Calculated properties

Crystal; Space group; System; Method; Remark; Result
Ga1 N1; P6₃mc; wurtzite structure, in biaxial tension in (0001), equal strains in the plane, free along its normal; HSE06 on r2SCAN geometries; not checked against measurements; ideal biaxial strength estimated at the r2SCAN peak strain 33.2 GPa
TiN; Fm-3m; in biaxial tension in (100), equal strains in the plane, free along its normal; DFT (PBEsol); "not checked against measurements; in r2SCAN an instability sets in before the peak"; "ideal biaxial strength (first maximum of the true stress) 41.8 GPa; engineering strain at the ideal biaxial strength 16 %"
Al2 O3; R3̄c; corundum-type structure, in biaxial tension in (10-10), equal strains in the plane, free along its normal; r2SCAN meta-GGA; "not checked against measurements; in r2SCAN an instability sets in before the peak"; "ideal biaxial strength (first maximum of the true stress) 34.6 GPa; engineering strain at the ideal biaxial strength 10 %; ratio of theoretical strength to biaxial modulus (σth/M) 0.063"
Mo; Im-3m; in biaxial tension in (100), equal strains in the plane, free along its normal; RPBE; not checked against measurements; "ideal biaxial strength (first maximum of the true stress) 26.6 GPa; engineering strain at the ideal biaxial strength 8.5 %"